According to DFT (PBEsol), LaYAl2S6 (R32) has an electron band mass of 0.78 mₑ.
According to DFT (PBE), LuBi2O4Cl (P4/mmm) has a theoretical bandgap of 1.26 eV.
According to PET-MAD-S 1.6 (machine-learned potential), BC8 tin (-1% uniaxial strain along [001]) has an energy relative to the unstrained structure of 0.538 meV/atom and a uniaxial tensile stress (negative in compression) of -0.542 GPa.
At the PET-OMat-S (machine-learned potential) level, BiLiMg (P4/nmm, #129) (remark: without LO-TO splitting) shows a top zone-centre optical mode of 319 cm^-1.
According to DFT-LDA, WNbO<sub>4</sub> (Cmmm, #65) (-2.4% biaxial strain in the (100) plane) has a DOS near E<sub>F</sub> (about ±0.2 eV) of 0.443 states/eV per atom, an energy relative to the unstrained structure of 31.33 meV/atom and an average in-plane stress (tensile positive) of -19.41 GPa.
At the GFN1-xTB (tight binding) level, ordered W<sub>0.25</sub>Mo<sub>0.75</sub>S<sub>2</sub> (P-6m2, #187) (remark: doubtful: it relaxed to a cell whose proportions differ from the given one's by over 8%) shows a c<sub>13</sub> of 12.23 GPa, a c<sub>33</sub> of 82.65 GPa, a c<sub>44</sub> of 7.82 GPa and a VRH Poisson's ratio of 0.291.
At the PBEsol+D3 level, spinel Sn3N4 (Fd-3m) shows an electron band mass of 0.08 mₑ.
At the mBJ level, SbPbAsO6 (P312) shows a theoretical bandgap of 3.18 eV.